Computed values

Within r2SCAN+D3(BJ)-ATM, BiGaF6 (space group R-3) is found to have a V/N of 14.2 Å^3/atom.
TaVCrRu (space group #99) was studied in HSE, where its Debye characteristic temperature from elastic data equals 460.4 K.
Nb3Ge5As (space group C2) was studied in PET-MAD-S 1.6 (machine-learned potential), where its lowest zone-centre optic mode frequency (negative when imaginary) equals 124.0 cm-1.
Within DD-RSH-CAM, chalcopyrite ZnGeP2 (space group I-42d) (-1% biaxial strain in the (001) plane) is found to have a calculated bandgap of 1.86 eV. As measured, unstrained ZnGeP2 (chalcopyrite, I-42d) has a band gap of 2.2 eV (0 K, direct).
WCo (space group #51) was studied in DFT-LDA (remark: without LO-TO splitting), where its maximum zone-center phonon frequency (no LO-TO splitting) equals 271 cm-1.
hexagonal barium fluoride was studied in HSE (remark: doubtful: it includes the strain energy of another functional's geometry), where its ΔH<sub>f</sub> equals -3.91 eV atom⁻¹. In experiments on BaF2 (Fm-3m), the formation enthalpy is -1207.1 kJ/mol (298 K).
Li<sub>2</sub>PbGeS<sub>4</sub> (space group #121) was studied in PET-OMat-S (machine-learned potential), where its V/N equals 21.4 Å^3/atom.
Mg<sub>2</sub>ZnTe<sub>3</sub> (space group #164) was studied in r²SCAN, where its ΔH<sub>f</sub> equals -0.70 eV atom⁻¹.
Within r²SCAN, Ba4SrAu2S4O4 (space group Immm) is found to have an average S nearest-neighbor distance of 2.347 Å.
Within DFT-LDA, BeCdSe<sub>2</sub> (space group #8) (under biaxial strain of -2.25% in the (010) plane, other dimensions fixed) is found to have a calculated bandgap of 1.54 eV.
orthorhombic tridymite (SiO2) (space group C2221) (-0.5% biaxial strain in the (001) plane) was studied in non-SCC DFTB (tight binding), where its strain energy equals 0.158 meV/atom and its ⟨σ<sub>∥</sub>⟩ (tension positive) equals -0.357 GPa.
Within r²SCAN, Al<sub>4</sub>NP<sub>3</sub> (space group #38) (remark: without LO-TO splitting) is found to have a maximum zone-center phonon frequency (no LO-TO splitting) of 566 cm-1.
Within HSE, Ga3AlSb4 (space group Amm2) is found to have a volumetric mass density of 5.170 g/cm^3, an average nearest-neighbor distance ⟨d<sub>NN</sub>⟩ of 2.660 Å, a cell length a of 4.351 Å, a lattice parameter b of 8.695 Å, a c lattice constant of 12.28 Å and an average distance d<sub>avg</sub> from Ga to the 4 nearest atoms of 2.661 Å.
Within WC, KLiMgTe<sub>2</sub> (space group #119) is found to have a directional harmonic mean hole mass ⟨1/m<sub>h</sub>*⟩⁻¹ of 0.657 m₀.
Zn<sub>5</sub>SSe<sub>4</sub> (space group #160) was studied in r²SCAN, where its V/N equals 22.1 Å^3/atom.
Within vdW-DF2, Al<sub>2</sub>SnSe (space group #122) (under biaxial strain of +3% in the (110) plane, other dimensions fixed) is found to have a strain energy of 13.18 meV/atom and a ⟨σ<sub>∥</sub>⟩ (tension positive) of 2.221 GPa.